r2SCAN+rVV10 gives the (211) surface of Sc3PbH in Pm-3m a surface energy per unit area of 1.28 J m-2.
DFT-r2SCAN predicts that the (01-18) surface of Na2Bi3Te6 in R-3m has a surface energy per unit area of 0.20 J m-2.
DFT-r2SCAN predicts that the (10-17) surface of KZrSe2 in R-3m has a surface energy per unit area of 0.36 J m-2.
r2SCAN+rVV10 predicts that the (110) surface of half-Heusler VRuSb has a surface energy per unit area of 2.07 J m-2.
r2SCAN+D4 gives the (001) surface of tetragonal yttrium oxychloride in P4/nmm a surface energy per unit area of 0.27 J m-2.
r2SCAN+rVV10 gives the (111) surface of RaSeS in Fmmm a surface energy per unit area of 0.61 J m-2.
r2SCAN+rVV10 predicts that the (11-21) surface of silver aluminium sulfide in P3m1 has a surface energy per unit area of 0.71 J m-2.
r2SCAN+rVV10 predicts that the (010) surface of Nb3BS in Cmcm has a surface energy per unit area of 0.34 J m-2.